Simulation summary

W3MoTe4Se4 (space group P3m1, trigonal) was studied in r²SCAN+rVV10, where its mean net atomic charge of W from Bader analysis equals 1.03 e, its mean net atomic charge of Mo from Bader analysis equals 0.63 e, its mean net atomic charge of Te from Bader analysis equals -0.32 e and its mean net atomic charge of Se from Bader analysis equals -0.61 e.